DFT results

Formula, System, Functional, Remark, Fermi-level-independent charge state in the band gap of amorphous In₃GaZn₂O₈ [e]
regular O atom (as a self-trapping site) near the interface of amorphous HfO2 on amorphous In3GaZn2O8, "1.3 Å into the amorphous In3GaZn2O8 from interface 1, at a site bonded to 1 Hf + 2 In", TASK, one site in one model; shallow levels aren't counted, 0.00